First-principles data

HfSi₂N₄ (#9) (P = 6 GPa) was studied in PBE, where its calculated smallest direct gap equals 2.103 eV.